Calculated properties

The initial uptake of (1-ethyl-1,4-cyclohexadiene)(ethylbenzene)ruthenium after the inhibitor butylphosphonic acid (100 Pa; a layer with a one-molecule gap in each cell wherever it stays) on bare TiN(100) versus amorphous SiO2 with 4.1 OH per nm² (precursor pressure at the surface 10 Pa) was studied in transition-state theory on r2SCAN+rVV10 (no better than guessing on published processes) (remark: this method missed its lab check on sticking probabilities; first steps on ideal surfaces, not a film's selectivity; one patch of a glass that a learned potential made; the limits are for a further step that takes 1 s or no time; the reference surface relaxed to a lower form; the slab has a lower form; this approach missed its lab check on selectivity; uptake on SiO2 is rough; uptake on TiN(100) may be too low), where its log₁₀ of uptake rate on TiN(100) over SiO2 (lower limit, 150 °C) equals -50.2, its log₁₀ of uptake rate on TiN(100) over SiO2 (lower limit, 250 °C) equals -40.3, its log₁₀ of uptake rate on TiN(100) over SiO2 (lower limit, 350 °C) equals -33.5, its log10 of the TiN(100)/SiO2 uptake rate ratio, upper limit, at 150 °C equals -39.3, its log10 of the TiN(100)/SiO2 uptake rate ratio, upper limit, at 250 °C equals -32.7 and its log10 of the TiN(100)/SiO2 uptake rate ratio, upper limit, at 350 °C equals -27.7.